Crystal; System; Method; Remark; Result
a-Al2O3 slab with 7.2 surface OH per nm²; reaction O-H* + Hf(OtBu)4 → O-Hf(OtBu)3* + tBuOH (Hf(OtBu)4 = tetrakis(tert-butoxo)hafnium), in-plane cell area 2.22 nm², pressure of the gas 10 Pa; transition-state theory on HSE06-D3(BJ)//r2SCAN+rVV10; "r2SCAN+rVV10 missed its lab check on sticking probabilities; an approximate top, which may be no true saddle; one patch of a glass that a learned potential made; other bonds change too; the slab has a lower form"; "base-10 logarithm of the reverse rate coefficient in s⁻¹ at 250 °C 10.5; log10 of the reaction probability per surface collision at 250 °C 0.0"
chlorine-passivated Si0.5Ge0.5(100)-(2×1) surface with a single Cl on every dimer atom; reaction BCl3 → BCl2* + Cl* (with further changes of bonds, opening one of the surface's Si-Ge bonds), in-plane cell area 1.22 nm², pressure of the gas 10 Pa; transition-state theory on optB88-vdW//r2SCAN+rVV10; "r2SCAN+rVV10 missed its lab check on sticking probabilities; one random arrangement of the alloy; other bonds change too"; base-10 logarithm of the reverse rate coefficient in s⁻¹ at 250 °C 7.3
bare tungsten(110); reaction HfCl4 → HfCl3* + Cl*, in-plane cell area 1.13 nm², pressure of the gas 10 Pa; transition-state theory on optB88-vdW//r2SCAN+rVV10; "r2SCAN+rVV10 missed its lab check on sticking probabilities; other bonds change too"; base-10 logarithm of the reverse rate coefficient in s⁻¹ at 250 °C 12.3
bare ruthenium(0001); "reaction EtI → C2H4* + I* + H* (in which further bonds part too; EtI = iodoethane), in-plane cell area 1.01 nm², pressure of the gas 10 Pa"; transition-state theory on optB88-vdW//r2SCAN+rVV10; "r2SCAN+rVV10 missed its lab check on sticking probabilities; a lower path may exist; a structure isn't fully relaxed; its electronic state is in doubt; other bonds change too"; base-10 logarithm of the reverse rate coefficient in s⁻¹ at 250 °C -4.6
a-HfO2 slab with 6.7 surface OH per nm²; "reaction O-H* + Hf(MeCp)2Me(OMe) → O-Hf(MeCp)2Me* + MeOH (Hf(MeCp)2Me(OMe) = methoxo(methyl)bis(methylcyclopentadienyl)hafnium) at a full inhibitor layer of bis(dimethylamino)dimethylsilane (bound by SiMe2(NMe2)2 + H* → SiC4H12N* + C2H7N; 1.7 per nm²), less one molecule per cell,, in-plane cell area 1.19 nm², pressure of the gas 10 Pa"; transition-state theory on ωB97M-V//r2SCAN+rVV10; "not checked against measurements; a spectator ligand has slipped on or left its metal; one patch of a glass that a learned potential made; with estimated vibrations"; base-10 logarithm of the reverse rate coefficient in s⁻¹ at 250 °C 10.2
methylated amorphous SiO2 (a model of SiOCH), with 2.8 Si-CH3 and 1.4 OH per nm²; "reaction [C4H9O3P]H* + MoCl5 → [C4H9O3P]MoCl4* + HCl at a full inhibitor layer of butylphosphonic acid (bound by BuPO3H2 + OH* → PC4H10O3* + H2O; 0.7 per nm²), 1.45 nm² cell, gas at 10 Pa"; transition-state theory on r2SCAN+rVV10; "not checked against measurements; a chelated product may be lower; one patch of a glass that a learned potential made; the slab may have a lower form; with estimated vibrations"; "base-10 logarithm of the reverse rate coefficient in s⁻¹ at 400 °C 11.2; Arrhenius activation energy for desorption of the gaseous product at 400 °C 0.44 eV; log10(ν_des / s⁻¹) of the gaseous product at 400 °C 13.8; log10 of the rate coefficient for desorption of the gaseous product in s⁻¹ at 400 °C 10.5"
bare molybdenum(110); "reaction MoCl5 → MoCl4* + Cl* at a full inhibitor layer of imidazole (bound by imidazole → C3H3N2* + ½ H2; 5.9 per nm²), in-plane cell area 1.54 nm², pressure of the gas 10 Pa"; transition-state theory on r2SCAN+rVV10; "not checked against measurements; each molecule is taken to wait as the bound ion; with estimated vibrations"; base-10 logarithm of the reverse rate coefficient in s⁻¹ at 400 °C 1.5
hydroxylated monoclinic ZrO2(-111), with 4.5 bridging OH per nm²; "reaction [C2H5O]* + Hf(NMe2)4 → NMe2* + [C2H5O]Hf(NMe2)3 (Hf(NMe2)4 = tetrakis(dimethylamido)hafnium) at a full inhibitor layer of ethanol (bound by EtOH + OH* → C2H5O* + H2O; 4.5 per nm²), 1.33 nm² cell, gas at 10 Pa"; transition-state theory on r2SCAN+rVV10; "not checked against measurements; from a constrained structure, not a true saddle; other bonds change too; with estimated vibrations"; base-10 logarithm of the reverse rate coefficient in s⁻¹ at 250 °C 7.6
bare Co(0001); "reaction Ru(C6H6)(chd) → C12H13Ru* + H* (by C-H scission; Ru(C6H6)(chd) = (benzene)(1,3-cyclohexadiene)ruthenium), 0.84 nm² cell, gas at 10 Pa"; transition-state theory on optB88-vdW//r2SCAN+rVV10; "r2SCAN+rVV10 missed its lab check on sticking probabilities; a higher saddle may lie on the way; crowded by its periodic images"; "base-10 logarithm of the reverse rate coefficient in s⁻¹ at 250 °C 9.4; log10 of the reaction probability per surface collision at 250 °C 0.0"
clean TiN(100); "reaction [C4H7O]* + Mo(cht)(CO)3 → [C4H7O]Mo(cht)(CO)2* + CO (Mo(cht)(CO)3 = tricarbonyl(cycloheptatriene)molybdenum) at a full inhibitor layer of butanal (bound by butanal → C4H7O* + ½ H2; 5.6 per nm²), in-plane cell area 1.78 nm², pressure of the gas 10 Pa"; transition-state theory on rev-vdW-DF2//r2SCAN+rVV10; "not checked against measurements; a spectator ligand has slipped on or left its metal; with estimated vibrations"; "base-10 logarithm of the reverse rate coefficient in s⁻¹ at 250 °C 7.6; log10 of the reaction probability per surface collision at 250 °C -34.3"
a-Si3N4 surface bearing 4.3 NH2 groups and 4.3 NH groups per nm²; "reaction N-H* + Mo(NtBu)2(NMe2)2 → N-Mo(NtBu)2(NMe2)* + HNMe2 (Mo(NtBu)2(NMe2)2 = bis(tert-butylimido)bis(dimethylamido)molybdenum) at a full inhibitor layer of butanal (bound by butanal → C4H8O*; 0.9 per nm²), in-plane cell area 1.16 nm², pressure of the gas 10 Pa"; transition-state theory on optB88-vdW//r2SCAN+rVV10; "not checked against measurements; its edge-sharing tetrahedra may be unusually reactive; one patch of a glass that a learned potential made; the slab has a lower form; with estimated vibrations"; "base-10 logarithm of the reverse rate coefficient in s⁻¹ at 250 °C 8.2; log10 of the reaction probability per surface collision at 250 °C -1.9"
a-Ta2O5 slab with 4.7 surface OH per nm²; "reaction [C2H5O]* + MoCl5 → Cl* + [C2H5O]MoCl4 at a full inhibitor layer of ethanol (bound by EtOH + OH* → C2H5O* + H2O; 4.7 per nm²), in-plane cell area 1.27 nm², pressure of the gas 10 Pa"; transition-state theory on r2SCAN+rVV10; "not checked against measurements; a higher saddle may lie on the way; from a constrained structure, not a true saddle; in the adsorbed product the ligand only bridges to the surface; one patch of a glass that a learned potential made; the products lie above the transition state; the slab has a lower form; the top may be a constrained point on the way into the layer; with estimated vibrations"; base-10 logarithm of the reverse rate coefficient in s⁻¹ at 400 °C 5.7
bare copper(111); "reaction HfCp(NMe2)3 → C11H22HfN3* + H* (by C-H scission; HfCp(NMe2)3 = (cyclopentadienyl)tris(dimethylamido)hafnium) at a full inhibitor layer of acetylacetone (enol) (bound by Hacac → C5H7O2* + ½ H2; 2.7 per nm²), in-plane cell area 1.48 nm², pressure of the gas 10 Pa"; transition-state theory on optB88-vdW//r2SCAN+rVV10; "not checked against measurements; a product has no bond to the surface, and might desorb; the inhibitors move aside, over an unknown barrier; with estimated vibrations"; base-10 logarithm of the reverse rate coefficient in s⁻¹ at 250 °C 9.3
disordered RuO2 on Ru(0001) with an OH density of 3.8 nm⁻² (ruthenium native-oxide model); reaction O-H* + WF6 → O-WF5* + HF, in-plane cell area 1.57 nm², pressure of the gas 10 Pa; transition-state theory on rev-vdW-DF2//r2SCAN+rVV10; "this method missed its lab check on sticking probabilities; a lower path may exist; its electronic state is in doubt; one patch of a glass that a learned potential made; other bonds change too; with estimated vibrations"; base-10 logarithm of the reverse rate coefficient in s⁻¹ at 250 °C 11.7
W native oxide, modeled as a-WO3 with 4.1 OH/nm²; "reaction [C4H12NSi]H* + Hf(NMe2)4 → [C4H12NSi]Hf(NMe2)3* + HNMe2 (Hf(NMe2)4 = tetrakis(dimethylamido)hafnium) at a full inhibitor layer of bis(dimethylamino)dimethylsilane (bound by SiMe2(NMe2)2 + 2 H* → SiC4H13N* + C2H7N; 2.0 per nm²), in-plane cell area 1.46 nm², pressure of the gas 10 Pa"; transition-state theory on rev-vdW-DF2//r2SCAN+rVV10; "not checked against measurements; a structure isn't fully relaxed; from a constrained structure, not a true saddle; one patch of a glass that a learned potential made; other bonds change too; the reference layer relaxed to a lower form; with estimated vibrations"; "base-10 logarithm of the reverse rate coefficient in s⁻¹ at 250 °C -4.1; log10 of the reaction probability per surface collision at 250 °C -19.1"
Cu2O(100) with 5.6 bridging OH per nm² (a model of copper's native oxide); "reaction HfCl4 → HfCl3* + Cl* at a full inhibitor layer of (dimethylamino)trimethylsilane (bound by SiMe3(NMe2) + H* → SiC3H9* + C2H7N; 2.8 per nm²), 1.43 nm² cell, gas at 10 Pa"; transition-state theory on HSE06-D3(BJ)//r2SCAN+rVV10; "not checked against measurements; a product has no bond to the surface, and might desorb; a surface atom is drawn up, over an unknown barrier; with estimated vibrations"; base-10 logarithm of the reverse rate coefficient in s⁻¹ at 250 °C -6.8
amorphous MoO3 with 4.1 × 10¹⁴ OH/cm² (model of Mo native oxide); "reaction [C2H3O2]* + Hf(NMe2)4 → NMe2* + [C2H3O2]Hf(NMe2)3* (Hf(NMe2)4 = tetrakis(dimethylamido)hafnium) at a full inhibitor layer of acetic acid (bound by AcOH + OH* → C2H3O2* + H2O; 4.1 per nm²), in-plane cell area 1.46 nm², pressure of the gas 10 Pa"; transition-state theory on optB88-vdW//r2SCAN+rVV10; "not checked against measurements; a lower path may exist; from a constrained structure, not a true saddle; one patch of a glass that a learned potential made; the reference layer relaxed to a lower form; with estimated vibrations"; base-10 logarithm of the reverse rate coefficient in s⁻¹ at 250 °C 12.2